First-principles data

MoSi2 (I4/mmm), P-for-Si substitution
functional: r2SCAN meta-GGA
remark: not checked against measurements
formation energy above that of the most favorable P site, at the Mo-rich extreme where the formation energy of a native defect falls to zero: 0.00 eV
formation energy above that of the most favorable P site, at the Si-rich extreme where the formation energy of a native defect falls to zero: 0.00 eV
defect formation energy relative to the lowest-energy P site, with chemical potentials halfway between their extremes: 0.00 eV

TiSi2 (Cmcm), P-for-Si substitution, Si 4c site with nearest-neighbor Si at 2.51 Å
functional: DFT (PBEsol)
remark: not checked against measurements
formation energy above that of the most favorable P site, at the Ti-rich extreme where the formation energy of a native defect falls to zero: 0.17 eV
formation energy above that of the most favorable P site, at the Si-rich extreme where the formation energy of a native defect falls to zero: 0.17 eV
defect formation energy relative to the lowest-energy P site, with chemical potentials halfway between their extremes: 0.17 eV

RuAl (Pm-3m), P-for-Ru substitution
functional: r2SCAN meta-GGA
remark: not checked against measurements
formation energy above that of the most favorable P site, at the Ru-rich extreme where the formation energy of a native defect falls to zero: 3.14 eV
formation energy above that of the most favorable P site, at the Al-rich extreme where the formation energy of a native defect falls to zero: 1.24 eV
defect formation energy relative to the lowest-energy P site, with chemical potentials halfway between their extremes: 2.19 eV

Cu (Fm-3m), substitutional P dopant
functional: r2SCAN meta-GGA
remark: not checked against measurements
ΔE_f relative to the most stable P site: 0.00 eV

CoSi2 (Fm-3m), P-for-Co substitution
functional: DFT (PBEsol)
remark: not checked against measurements
formation energy above that of the most favorable P site, at the Co-rich extreme where the formation energy of a native defect falls to zero: 0.88 eV
formation energy above that of the most favorable P site, at the Si-rich extreme where the formation energy of a native defect falls to zero: 0.00 eV
defect formation energy relative to the lowest-energy P site, with chemical potentials halfway between their extremes: 0.24 eV